Be2 Zr1 (space group P6/mmm, no. 191) by HSE -> theoretical energy gap 0.00 eV
Mo1 Rh4 Zr5 (space group P4/mmm, no. 123) by r²SCAN -> V/N 17.8 Å³ per atom
Bi2 Cu1 Rb5 (space group R-3m, no. 166) by GGA-PBEsol -> bulk modulus B0 14 GPa
Pt4AuCu (space group P4/mmm) by EAM (force field) -> V/N 14.7 Å³ per atom